Simulation summary

According to r2SCAN meta-GGA, Co3PtNi2 (#141) has a bulk modulus of 224 GPa.

According to MACE-MPA-0 (machine-learned potential), YCo2Ga2 (#139) has a bulk modulus of 99 GPa.

According to GGA-PBEsol, Sr2Ag (#12) has a bulk modulus of 19 GPa.

According to SevenNet-l3i5 (machine-learned potential), CsNaHgF6 (#149) (remark: doubtful: the cell is unstable against strain in DFT) has a bulk modulus of 14 GPa.

According to GGA-PBEsol, HfMoSb (#139) has a bulk modulus of 110 GPa.

At the MACE-MPA-0 (machine-learned potential) level, Cs2AcYTe4 (#44) shows a bulk modulus of 24 GPa.

According to PET-OMat-S (machine-learned potential), Sr3Mg3In8 (#71) has a bulk modulus of 35 GPa.

According to EAM (force field), Pt4Ni5 (#12) has a bulk modulus of 209 GPa.

At the MACE-MPA-0 (machine-learned potential) level, IrAl2 (#63) shows a bulk modulus of 171 GPa.

At the PET-OMat-S (machine-learned potential) level, Cd6Te3S2Se (#8) shows a bulk modulus of 41 GPa.

At the GGA-PBEsol level, MgTiPd2 (#65) shows a bulk modulus of 123 GPa.

At the GGA-PBEsol level, Al3Ga2N3As2 (#5) shows a bulk modulus of 123 GPa.

At the r2SCAN meta-GGA level, SiSe2 (#122) shows a bulk modulus of 25 GPa.

According to GGA-PBEsol, Sc5SnTe5 (C2/m) has a bulk modulus of 56 GPa.

At the GGA-PBEsol level, Hf4CuZn3 (#123) shows a bulk modulus of 130 GPa.

At the MACE-MPA-0 (machine-learned potential) level, HfTiRh6In4 (Amm2) shows a bulk modulus of 127 GPa.

According to SevenNet-l3i5 (machine-learned potential), ordered Na0.875Li0.125O (#12) has a bulk modulus of 46 GPa.

According to GGA-PBEsol, Zr2Ge (#129) has a bulk modulus of 125 GPa.

According to rev-vdW-DF2, ordered HfSe0.5Te1.5 (#164) has a bulk modulus of 26 GPa.

According to MACE-MPA-0 (machine-learned potential), Ag2GaAlO4 (I-4) (remark: doubtful: the cell is unstable against strain in DFT) has a bulk modulus of 94 GPa.

At the GGA-PBEsol level, W3OsS4 (#2) shows a bulk modulus of 182 GPa.

According to PET-MAD-S 1.6+D3(BJ) (machine-learned potential), ordered In0.5Ga0.5S0.25Se0.75 (#6) has a bulk modulus of 31 GPa.

According to GGA-PBEsol, Mn2Fe2PdNi5 (#47) has a bulk modulus of 157 GPa.

At the SevenNet-0 (machine-learned potential) level, Nb6MoMn (Cmmm) shows a bulk modulus of 196 GPa.

According to SevenNet-0 (machine-learned potential), HfTa5Ir10 (#10) has a bulk modulus of 282 GPa.

At the PET-OMAD-S (machine-learned potential) level, LaTa2Ru3 (P4/mmm) shows a bulk modulus of 170 GPa.

At the PET-OMat-S (machine-learned potential) level, MgCu2SnSe4 (#31) shows a bulk modulus of 53 GPa.

At the GGA-PBEsol level, Ni7In3 (#12) shows a bulk modulus of 168 GPa.

At the PET-OMAD-S+D3(BJ) (machine-learned potential) level, InGa2B2P5 (#160) shows a bulk modulus of 97 GPa.

According to PET-OMat-S (machine-learned potential), Au2Ag12In5 (#12) has a bulk modulus of 70 GPa.

At the GGA-PBEsol level, Ta5W4Pd (#123) shows a bulk modulus of 252 GPa.

According to HISS, AuAlS2 (#12) has a bulk modulus of 92 GPa.